Crystal & Symmetry & Theory & Result \\
\hline
WRuOs$_6$ & P$\bar{6}$m2 & r2SCAN & shear modulus 247 GPa; Young's modulus E 614 GPa \\
SrAg$_4$Au(30$\bar{3}$1) & P$\bar{6}$m2 & PBEsol & specific surface energy 0.94 J/m^2 \\
SrBiFeTiO$_6$ & Pc & r2SCAN & calculated energy band gap 2.06 eV \\
Bi2Ti2O7 & Fd-3m & G0W0 from r²SCAN (with r²SCAN's spin-orbit coupling added) & calculated direct bandgap E$_g$,dir (G0W0 with SOC) 3.60 eV; calculated energy difference between the lowest direct and fundamental quasiparticle gaps (G₀W₀ including spin–orbit coupling) 0.00 eV \\